DFT results

LaAl4Ac3O12 (space group R-3m), temperature: 300, grain: 20; Boltzmann equation in PET-MAD, on a structure that the potential relaxed and DFT didn't; four-phonon scattering rate normalized to the total rate for heat-carrying phonons at 300 K (BTE with MLP force constants) 5.0 %; phonon MFP at 50% of cumulative κL at 300 K from the Boltzmann transport equation with an MLIP 40.2 nm; κ_lat (a axis, 300 K, MLIP-BTE) 11.15 W/m-K; lattice thermal conductivity κb at 300 K from BTE calculations with an ML potential 11.15 W/m-K; lattice thermal conductivity κL in the c direction at 300 K from the phonon BTE with a machine learning interatomic potential 9.82 W/m-K; direction-averaged κL for 20 nm grains at 300 K from the phonon BTE with an MLIP 5.24 W/m-K